DFT results

r2SCAN ΔSCF on r2SCAN+rVV10 geometries predicts that an S atom (bonded to H and C, and to Si of the surface) of intact adsorbed EtSH on pristine β-Si₃N₄(101̄0) (coverage 0.76 per nm²) (remark: its lab check passed, but had no case like this) has an EB(S 2p3/2) (adsorbate-free surface E_vac = 0, calibrated to one experimental line) of 171.23 eV.